DFT results

Cs2TeBrCl5 in I4mm
functional: r2SCAN
remark: doubtful: it includes the strain energy of another functional's geometry
ΔE_mix vs. Fm-3m Cs2TeCl6 and Fm-3m Cs2TeBr6: 2.487 meV/atom

Cs2TeBr3Cl3 in Fmm2
functional: r2SCAN
remark: doubtful: it includes the strain energy of another functional's geometry
ΔE_mix vs. Fm-3m Cs2TeCl6 and Fm-3m Cs2TeBr6: 3.767 meV/atom